* Br-covered Si(111) at 10.4 Br atoms/nm², starting from the clean (2×2) reconstruction with adatoms and rest atoms, reaction 1/2 Br2(g) → Br(surface), 1.53 nm² cell: r²SCAN+rVV10 (remark: this method missed its lab check on metals; a rebuilt layer, which a real surface needn't reach) mean differential reaction energy over the range from zero to this coverage -2.05 eV, interval-averaged reaction energy (coverage from 7.8/nm² to the current coverage) -1.18 eV
* Ir(100) + 6.8 N/nm² (adsorbed on the bare surface), reaction NH3(g) → N(surface) + 3/2 H2(g), 1.18 nm² cell: RPBE//r²SCAN+rVV10 (remark: r2SCAN+rVV10 missed its lab check) mean differential reaction energy over the range from zero to this coverage 1.00 eV
* tetragonal SrTiO$_3$(001), SrO-ended, hydroxylated and restructured, bearing OH bridged between two Sr as well as lattice OH, with 3.3 OH nm⁻² replaced by Cl, reaction OH(surface) + 1/2 Cl2(g) → Cl(surface) + 1/2 O2(g) + 1/2 H2(g), 1.21 nm² cell: RPBE//r²SCAN+rVV10 (remark: not checked against measurements) mean differential reaction energy over the range from zero to this coverage 0.55 eV
* initially bare CoSi2(111), ending in a Si-Co-Si trilayer, after adsorbing 8.2 N per nm², reaction NH3(g) → N(surface) + 3/2 H2(g), 1.10 nm² cell: RPBE//r²SCAN+rVV10 (remark: not checked against measurements; a rebuilt layer, which a real surface needn't reach) mean differential reaction energy over the range from zero to this coverage 0.31 eV
* (0001) surface of hexagonal La$_2$O$_3$, initially bare, after adsorbing 7.5 HBr per square nanometre, reaction HBr(g) → HBr(surface, split or whole), 1.20 nm² cell: rev-vdW-DF2//r²SCAN+rVV10 (remark: not checked against measurements; a rebuilt layer, which a real surface needn't reach) mean differential reaction energy over the range from zero to this coverage -2.00 eV, interval-averaged reaction energy (coverage from 5.8/nm² to the current coverage) -2.05 eV
* Mo(100) + 10.1 Br/nm² (adsorbed on the bare surface), reaction Br(g) → Br(surface), 0.79 nm² cell: r²SCAN+rVV10 (remark: this method missed its lab check; r2SCAN+rVV10's magnetism here may be an artefact) mean differential reaction energy over the range from zero to this coverage -3.82 eV
* Nb(110) + 6.5 F/nm² (adsorbed on the bare surface), reaction 1/2 F2(g) → F(surface), 0.92 nm² cell: RPBE//r²SCAN+rVV10 (remark: r2SCAN+rVV10 missed its lab check) mean differential reaction energy over the range from zero to this coverage -4.40 eV, interval-averaged reaction energy (coverage from 4.3/nm² to the current coverage) -4.44 eV
* reconstructed F/NH-containing amorphous Si$_3$N$_4$ with 5.2 nm⁻² of adsorbed HF, reaction HF(g) → HF(surface, split or whole), 1.16 nm² cell: rev-vdW-DF2//r²SCAN+rVV10 (remark: not checked against measurements; a rebuilt layer, which a real surface needn't reach; its edge-sharing tetrahedra may be unusually reactive; one patch of a glass that a learned potential made) mean differential reaction energy over the range from zero to this coverage -1.83 eV, interval-averaged reaction energy (coverage from 3.4/nm² to the current coverage) -1.08 eV
* H-adsorbed monolayer MoS$_2$ at a coverage of 8.6 H nm⁻², reaction 1/2 H2(g) → H(surface), 1.40 nm² cell: HSE06//r²SCAN+rVV10 (remark: not checked against measurements; a rebuilt layer, which a real surface needn't reach) mean differential reaction energy over the range from zero to this coverage 0.92 eV, interval-averaged reaction energy (coverage from 5.7/nm² to the current coverage) 0.62 eV
* initially bare rutile SnO2(110), after replacing 1.6 O per nm² by S, reaction O(surface) + 1/2 S2(g) → S(surface) + 1/2 O2(g), 1.29 nm² cell: HSE06//r²SCAN+rVV10 (remark: not checked against measurements; sensitive to the slab's thickness) mean differential reaction energy over the range from zero to this coverage 0.95 eV
* fluorinated MgO(111) (13.1 bridging F nm⁻²) with 8.7 HF nm⁻² adsorbed, reaction HF(g) → HF(surface, split or whole), 0.92 nm² cell: RPBE//r²SCAN+rVV10 (remark: not checked against measurements; a rebuilt layer, which a real surface needn't reach) mean differential reaction energy over the range from zero to this coverage -1.16 eV, interval-averaged reaction energy (coverage from 6.6/nm² to the current coverage) -1.50 eV
* 4H-SiC(000-1) with a full H monolayer on the surface C atoms, after 1.0 nm⁻² of the H have been replaced by Cl, reaction H(surface) + HCl(g) → Cl(surface) + H2(g), 0.98 nm² cell: r²SCAN+rVV10 (remark: this method missed its lab check on metals; on the hexagonally stacked one of this polytype's two terraces) mean differential reaction energy over the range from zero to this coverage 0.68 eV
* Ru(10-10) + 1.1 S/nm² (adsorbed on the bare surface), reaction H2S(g) → S(surface) + H2(g), 0.92 nm² cell: r²SCAN+rVV10 (remark: this method missed its lab check; r2SCAN+rVV10's magnetism here may be an artefact) mean differential reaction energy over the range from zero to this coverage -2.95 eV
* Ag(111) + 3.5 N/nm² (adsorbed on the bare surface), reaction NH3(g) → N(surface) + 3/2 H2(g), 0.86 nm² cell: r²SCAN+rVV10 (remark: this method missed its lab check; a rebuilt layer, which a real surface needn't reach) mean differential reaction energy over the range from zero to this coverage 3.67 eV
* pristine rutile GeO$_2$(110) after substitution of 2 F for each of 5.6 O/nm², reaction O(surface) + 2 HF(g) → 2 F(surface) + H2O(g), 1.07 nm² cell: r²SCAN+rVV10 (remark: not checked against measurements; sensitive to the slab's thickness) mean differential reaction energy over the range from zero to this coverage -1.29 eV, interval-averaged reaction energy (coverage from 3.7/nm² to the current coverage) -0.94 eV
* GaN(10-10), with one NH2 on each top Ga and one H on each top N, after adsorbing 4.1 HCl per nm², reaction HCl(g) → HCl(surface, split or whole), 0.99 nm² cell: HSE06//r²SCAN+rVV10 (remark: not checked against measurements) mean differential reaction energy over the range from zero to this coverage -1.43 eV, interval-averaged reaction energy (coverage from 2.0/nm² to the current coverage) -1.38 eV
* I-adsorbed Ge(100) (θ = 6.3 I/nm², clean starting surface: p(2×2), buckled dimers), reaction HI(g) → I(surface) + 1/2 H2(g), 1.28 nm² cell: HSE06//r²SCAN+rVV10 (remark: r2SCAN+rVV10 missed its lab check on metals) mean differential reaction energy over the range from zero to this coverage -1.26 eV
* rearranged model of free-OH-bearing amorphous SiO$_2$ with HCl adsorbed at an areal density of 0.7 nm⁻², reaction HCl(g) → HCl(surface, split or whole), 1.45 nm² cell: r²SCAN+rVV10 (remark: not checked against measurements; a rebuilt layer, which a real surface needn't reach; its edge-sharing tetrahedra may be unusually reactive; one patch of a glass that a learned potential made) mean differential reaction energy over the range from zero to this coverage -2.08 eV
* initially bare wurtzite-structure ZnO(10-10) in which each of 1.5 O per nm² has been replaced by 2 Br, reaction O(surface) + 2 HBr(g) → 2 Br(surface) + H2O(g), 1.34 nm² cell: HSE06//r²SCAN+rVV10 (remark: not checked against measurements; a rebuilt layer, which a real surface needn't reach) interval-averaged reaction energy (coverage from 0.7/nm² to the current coverage) -2.85 eV
* H-adsorbed ZrN(100) (θ = 9.5 H/nm², initially adsorbate-free surface), reaction H(g) → H(surface), 0.84 nm² cell: RPBE//r²SCAN+rVV10 (remark: not checked against measurements) mean differential reaction energy over the range from zero to this coverage -2.18 eV
* initially bare cubic TaN(100), after adsorbing 2.6 F per nm², reaction HF(g) → F(surface) + 1/2 H2(g), 0.77 nm² cell: RPBE//r²SCAN+rVV10 (remark: not checked against measurements; the starting surface has a lower form) mean differential reaction energy over the range from zero to this coverage -1.62 eV
* fluorinated monoclinic HfO2(001), with 7.6 bridging F per nm², after adsorbing 1.9 HF per nm², reaction HF(g) → HF(surface, split or whole), 1.05 nm² cell: r²SCAN+rVV10 (remark: not checked against measurements; the starting surface has a lower form) mean differential reaction energy over the range from zero to this coverage -1.79 eV, interval-averaged reaction energy (coverage from 0.9/nm² to the current coverage) -1.91 eV
* initially bare Pd(111), after adsorbing 3.8 Cl per nm², reaction Cl(g) → Cl(surface), 0.79 nm² cell: RPBE//r²SCAN+rVV10 (remark: r2SCAN+rVV10 missed its lab check; its electronic state is in doubt; r2SCAN+rVV10's magnetism here may be an artefact) mean differential reaction energy over the range from zero to this coverage -2.57 eV
* Au(111) + 27.5 O/nm² (adsorbed on the bare surface), reaction H2O(g) → O(surface) + H2(g), 0.87 nm² cell: rev-vdW-DF2//r²SCAN+rVV10 (remark: r2SCAN+rVV10 missed its lab check; a rebuilt layer, which a real surface needn't reach) mean differential reaction energy over the range from zero to this coverage 2.29 eV
* O-adsorbed NiSi(010) (3.5 atoms/nm² on the bare surface, Pnma setting with b shortest), reaction 1/2 O2(g) → O(surface), 1.13 nm² cell: r²SCAN+rVV10 (remark: not checked against measurements; a rebuilt layer, which a real surface needn't reach; the starting surface has a lower form) mean differential reaction energy over the range from zero to this coverage -3.88 eV, interval-averaged reaction energy (coverage from 0.9/nm² to the current coverage) -3.92 eV
* diamond(100)-(2×1), with one H on each dimer atom, after replacing 1.0 H per nm² by Cl, reaction H(surface) + HCl(g) → Cl(surface) + H2(g), 1.01 nm² cell: RPBE//r²SCAN+rVV10 (remark: r2SCAN+rVV10 missed its lab check on metals) mean differential reaction energy over the range from zero to this coverage 0.92 eV
* initially bare Rh(111), after adsorbing 24.1 O per nm², reaction H2O(g) → O(surface) + H2(g), 0.75 nm² cell: r²SCAN+rVV10 (remark: this method missed its lab check; a rebuilt layer, which a real surface needn't reach; r2SCAN+rVV10's magnetism here may be an artefact) mean differential reaction energy over the range from zero to this coverage 1.07 eV
* O-covered buckled-dimer Si$_{0.5}$Ge$_{0.5}$(100)-p(2×2) (9.8 O per nm², starting from the bare surface), reaction O(g) → O(surface), 1.23 nm² cell: rev-vdW-DF2//r²SCAN+rVV10 (remark: r2SCAN+rVV10 missed its lab check on metals; a rebuilt layer, which a real surface needn't reach; one random arrangement of the alloy) mean differential reaction energy over the range from zero to this coverage -7.09 eV
* initially pristine α-Al$_2$O$_3$(1-102) after substitution of 2 Br for each of 1.6 O atoms per nm², reaction O(surface) + 2 HBr(g) → 2 Br(surface) + H2O(g), 1.22 nm² cell: rev-vdW-DF2//r²SCAN+rVV10 (remark: not checked against measurements; a rebuilt layer, which a real surface needn't reach) mean differential reaction energy over the range from zero to this coverage -1.21 eV, interval-averaged reaction energy (coverage from 0.8/nm² to the current coverage) -1.43 eV
* initially bare α-MoO3(010), after replacing 7.0 O per nm² by S, reaction O(surface) + H2S(g) → S(surface) + H2O(g), 1.29 nm² cell: r²SCAN+rVV10 (remark: not checked against measurements; the slab may be too thin) mean differential reaction energy over the range from zero to this coverage -0.12 eV, interval-averaged reaction energy (coverage from 5.4/nm² to the current coverage) -0.12 eV
* Cu(100) + 15.8 F/nm² (adsorbed on the bare surface), reaction F(g) → F(surface), 1.01 nm² cell: r²SCAN+rVV10 (remark: this method missed its lab check; a rebuilt layer, which a real surface needn't reach) mean differential reaction energy over the range from zero to this coverage -3.86 eV
* W(110) + 10.6 N/nm² (adsorbed on the bare surface), reaction NH3(g) → N(surface) + 3/2 H2(g), 0.85 nm² cell: r²SCAN+rVV10 (remark: this method missed its lab check; a rebuilt layer, which a real surface needn't reach) mean differential reaction energy over the range from zero to this coverage -0.73 eV